Simulation summary

r2SCAN+D4 predicts that C$_3$N$_3$Cl$_7$ (space group Cm, monoclinic) has a density of 2.06 g/cm³ and an energy above competing phases of 129 meV/atom.